Calculated properties

Calculations on Pd2Ni2GeSi3 [Pm] (+0.75% biaxial strain in the (010) plane) with DFT (r2SCAN) yield a theoretical energy gap of 0.00 eV.
With r²SCAN+rVV10, we obtain for GeBiGa3Te7 [P3m1, no. 156] a cell parameter a of 4.100 Å, a unit-cell parameter c of 23.62 Å, a mass per unit volume of 6.684 g cm⁻³ and a mean nearest-neighbour distance of 2.839 Å.